When S substituting for As (site 2 of 2) in In4As3Sb (P-4m2) (1 in 12) is calculated with GGA-PBEsol (remark: doubtful), the ΔE_sub is -0.5 eV.
We ran SevenNet-0+D3(BJ) (machine-learned potential) on Mo substituting for P (MoP) in PH4I (P4/nmm) (1 out of 8) and found that its ΔE_sub is 1.4 eV.
When Bi substituting for Ge (BiGe) (8-fold site) in Rh4ScLa2Ge3 (C222) (1 out of 9) is calculated with PET-OMat-S (machine-learned potential), the ΔE_sub is 0.6 eV.
We ran r2SCAN+SOC on Hf substituting for Sc (HfSc) in Ir3RuSc4 (I4/mmm) (1 out of 16) (remark: doubtful: it includes the strain energy of another functional's geometry) and found that its ΔE_sub is -0.4 eV.
When Al substituting for Ni in NiZrGeAs (P4/nmm) (1 in 8) is calculated with r2SCAN+rVV10, the ΔE_sub is -0.1 eV.
We ran DFT-LDA on Cd substituting for Mg (CdMg) (next to 3 In, 3 Ir, 4 Mg and 1 Ni) in In2NiIrMg4 (P-6m2) (1 out of 16) (remark: doubtful: it includes the strain energy of another functional's geometry) and found that its ΔE_sub is 0.2 eV.
When La substituting for Sr (LaSr) (7-fold site) in CuSr (Pnma) (1 out of 16) is calculated with HSE06 hybrid DFT, the ΔE_sub is 0.0 eV.
When Ca substituting for Cu (CaCu) in T′-phase lanthanum cuprate (1 out of 5) is calculated with r2SCAN meta-GGA, the ΔE_sub is -4.2 eV.
When Nb substituting for Mg (NbMg) in magnesium orthosilicate (I41/amd) (1 out of 8) is calculated with SCAN (remark: doubtful: it includes the strain energy of another functional's geometry), the ΔE_sub is 4.4 eV.
When Sb substituting for Te (SbTe) (site 3 of 4) in ZnCd5S2Te4 (P1) (1 out of 8) is calculated with optB88-vdW (remark: doubtful: it includes the strain energy of another functional's geometry), the ΔE_sub is 1.5 eV.
We ran r2SCAN meta-GGA on Te substituting for As in CaCuAs (P63/mmc) (1 in 8) and found that its ΔE_sub is 0.9 eV.
We ran PET-OMat-S (machine-learned potential) on Sb substituting for Se (SbSe) (next to 3 Cu and 1 Ge) in orthorhombic copper germanium selenide (1 out of 15) and found that its ΔE_sub is 1.2 eV.
When Zr substituting for Nb (ZrNb) in Nb3Te4 (P63/m) (1 out of 12) is calculated with r2SCAN meta-GGA, the ΔE_sub is -1.1 eV.
We ran HSE06 hybrid DFT on Sn substituting for Al in ScAl2Si (P4/mmm) (1 in 16) and found that its ΔE_sub is 0.5 eV.
When Zn substituting for Ag (ZnAg) (site 2 of 2) in Ag2SbAlTe4 (I-4) (1 out of 10) is calculated with PET-OMat-S (machine-learned potential), the ΔE_sub is -0.2 eV.
We ran r2SCAN meta-GGA on Mo substituting for Cu (MoCu) in Cu3AsS4 (P-43m) (1 out of 12) and found that its ΔE_sub is -0.1 eV.
When Ga substituting for Sc (site 2 of 2) in Sc2S3 (Fddd) (1 in 16) is calculated with r2SCAN+rVV10, the ΔE_sub is 4.5 eV.
When Ti substituting for V in VRuPtNi (Pmmm) (1 in 8) is calculated with PET-OMat-S (machine-learned potential), the ΔE_sub is -1.1 eV.
When F substituting for O (FO) (site 5 of 5) in H2CuSeO5 (P-1) (1 out of 20) is calculated with HSE06 hybrid DFT (remark: doubtful: it includes the strain energy of another functional's geometry), the ΔE_sub is -0.2 eV.
We ran GGA-PBEsol on Ge substituting for As (GeAs) (site 1 of 3) in Al5As3Sb2 (R3m) (1 out of 21) (remark: doubtful) and found that its ΔE_sub is 1.2 eV.
When Ge substituting for Sn in BaAu2AlSn (Cmme) (1 in 6) is calculated with BEEF-vdW (remark: doubtful: it includes the strain energy of another functional's geometry), the ΔE_sub is 0.4 eV.
When Ni substituting for Pt (Ni(Pt)) in Pt2VTa5 (P-4m2) (1 out of 8) is calculated with GGA-PBEsol, the ΔE_sub is 1.3 eV.
When Co substituting for Cu in Ti3CuAl2 (P2/m) (1 in 4) is calculated with MACE-MPA-0 (machine-learned potential), the ΔE_sub is -0.4 eV.
When Mo substituting for Ru (MoRu) in CsCl-type ruthenium aluminide (1 out of 16) is calculated with HSE06 hybrid DFT, the ΔE_sub is 0.8 eV.